DFT results

compound, space group, system, method, remark, result
quartz (silica), "P3221, No. 154", "P on the Si site complexed with S on the O site, charge +1, atom: P with 3 O at 1.53 to 1.55 Å and 1 S at 2.00 Å, part of the defect", PBEsol ΔSCF on r²SCAN geometries, "such values missed their lab check, which had only other elements", P 2p core-level binding energy shift relative to substitutional P on the Si site in charge state +1 -0.80 eV
F solute at the (11-22)[1-100] symmetrical tilt grain boundary in hcp Ru, -, solute coverage of one atom per 0.95 nm², RPBE, only its sign in r2SCAN was checked against measurements, "Rice-Wang ΔW_sep per solute, most favorable free-surface site on either side of the fracture (< 0 embrittling) -4.61 eV"
gas-phase reaction SnH3(OSiMe3) → SnH3 + OSiMe3, -, -, a collision-limit estimate on r²SCAN-D4//PBE0-D3(BJ), not checked against measurements, log₁₀ of the upper-bound high-pressure-limit rate coefficient in s⁻¹ at 200 °C -23.0; log₁₀ of the upper-bound high-pressure-limit rate coefficient in s⁻¹ at 300 °C -15.8; log₁₀ of the upper-bound high-pressure-limit rate coefficient in s⁻¹ at 400 °C -10.8
C2H6 adsorbed on Si-terminated C54-TiSi2(111), -, -, detailed balance with unit sticking on optB88-vdW//rev-vdW-DF2, the same calculation in rev-vdW-DF2 missed its lab check on binding energies, log10 k_des (s⁻¹) at 200 °C 11.3; log10 k_des (s⁻¹) at 300 °C 11.6; log10 k_des (s⁻¹) at 400 °C 11.8